{"formula": "monoclinic ZrO2", "case": "defect pair of a Ta-on-Zr substitution and a Sc-on-Zr substitution (Ta_{Zr}–Sc_{Zr}), charge +1, spin 1/2, about C1 symmetry, nucleus: O with 3 Zr at 2.06 to 2.16 Å, 2.73 Å from the atom with the most spin", "xc": "r2SCAN on HSE06 geometries", "integrated spin magnetization in the atom's Voronoi volume [electrons]": 0.046}
{"formula": "4H-SiC", "sg": "P6_3mc, #186", "case": "defect pair of interstitial H and a vanadium-on-Si substitution, 4H polytype, charge -2, spin 1, on the quasi-cubic site of Si, about Cs symmetry, nucleus: V with 1 H at 1.70 Å and 4 C at 2.05 to 2.10 Å, part of the defect and with the most spin", "xc": "HSE06 hybrid DFT", "integrated spin magnetization in the atom's Voronoi volume [electrons]": 1.822, "l = 0 projected spin population in the atom's PAW sphere [electrons]": 0.015, "PAW-sphere p spin population of the atom [electrons]": 0.013, "d-orbital spin population in the atom's PAW sphere [electrons]": 1.795}
{"formula": "m-HfO2", "case": "defect pair of a Mg-on-Hf substitution and a F-on-O substitution (Mg_{Hf}–F_{O}), charge 0, spin 1/2, on the O site with 3 Hf at a mean 2.08 Å, about C1 symmetry, nucleus: F with 1 Mg at 2.07 Å and 2 Hf at 2.14 to 2.23 Å, part of the defect, 2.72 Å from the atom with the most spin", "xc": "PBEsol on HSE06 geometries", "remark": "this charge is never the stable one", "integrated spin magnetization in the atom's Voronoi volume [electrons]": 0.002}
{"formula": "diamond cubic Si", "case": "defect pair of interstitial Co and substitutional Zn (Co_{i}–Zn_{Si}), charge 0, spin 1/2, about Cs symmetry, nucleus: Si with 4 Si at 2.36 to 2.39 Å and 1 Co at 2.84 Å, 2.84 Å from the atom with the most spin", "xc": "r2SCAN on HSE06 geometries", "remark": "the ground state is unsure; may be spin-contaminated", "integrated spin magnetization in the atom's Voronoi volume [electrons]": -0.002}
{"formula": "ordered Hf0.5Zr0.5O2", "sg": "Pc, #7", "case": "defect pair of a F-on-O substitution and a F-on-O substitution (F_{O}–F_{O}), polar orthorhombic phase, Hf and Zr in alternate (001) planes, charge +1, spin 1/2, on the O site with 1 Hf and 2 Zr at a mean 2.11 Å and the O site with 2 Hf and 1 Zr at a mean 2.11 Å, about C1 symmetry, nucleus: F with 2 Hf at 2.14 to 2.28 Å and 1 Zr at 2.33 Å, part of the defect, 2.33 Å from the atom with the most spin", "xc": "HSE06 hybrid DFT", "remark": "this charge is never the stable one", "integrated spin magnetization in the atom's Voronoi volume [electrons]": 0.011}
{"formula": "alpha-Ge", "case": "S-vacancy complex (V_{Ge}–S_{Ge}), at the measured lattice, charge +1, spin 1/2, about Cs symmetry, nucleus: Ge with 3 Ge at 2.47 to 2.54 Å, 3.52 Å from the atom with the most spin, mean of 2 alike", "xc": "HSE06 hybrid DFT", "remark": "probably depends on the cell's size; sensitive to the k-mesh", "integrated spin magnetization in the atom's Voronoi volume [electrons]": 0.049, "l = 0 projected spin population in the atom's PAW sphere [electrons]": 0.010, "PAW-sphere p spin population of the atom [electrons]": 0.017, "d-orbital spin population in the atom's PAW sphere [electrons]": 0.002}
{"formula": "rutile TiO2", "sg": "P42/mnm", "case": "Rh on Ti's site, charge +1, spin 1, about Cs symmetry, nucleus: Ti with 6 O at 1.82 to 2.16 Å, 3.66 Å from the atom with the most spin, mean of 2 alike", "xc": "PBEsol on HSE06 geometries", "integrated spin magnetization in the atom's Voronoi volume [electrons]": 0.002}
{"formula": "zircon-type HfSiO4", "case": "defect pair of interstitial H and a La-on-Hf substitution (H_{i}–La_{Hf}), charge +1, spin 1/2, about C1 symmetry, nucleus: O with 1 Si at 1.66 Å and 2 Hf at 2.19 to 2.30 Å, 2.24 Å from the atom with the most spin", "xc": "r2SCAN on HSE06 geometries", "remark": "the defect's images may have set the spin's place", "integrated spin magnetization in the atom's Voronoi volume [electrons]": 0.341}
{"formula": "cubic Y2O3", "sg": "Ia-3, #206", "case": "defect pair of a Ge-on-Y substitution and a Ge-on-Y substitution (Ge_{Y}–Ge_{Y}), charge -1, spin 1/2, on the Y site with 6 O at a mean 2.28 Å and the Y site with 6 O at a mean 2.28 Å, about C1 symmetry, nucleus: Y with 6 O at 2.22 to 2.32 Å, 3.83 Å from the atom with the most spin", "xc": "DD-PBE0 on HSE06 geometries", "remark": "this charge is never the stable one", "integrated spin magnetization in the atom's Voronoi volume [electrons]": 0.007}
{"formula": "cubic GaP", "case": "defect pair of a vacancy on the Ga sublattice and a Te-on-P substitution (V_{Ga}–Te_{P}), charge +1, spin 3/2, about C3v symmetry, nucleus: P with 3 Ga at 2.35 to 2.37 Å, with the most spin, mean of 3 alike", "xc": "DD-PBE0 on HSE06 geometries", "remark": "the ground state is unsure", "integrated spin magnetization in the atom's Voronoi volume [electrons]": 0.594}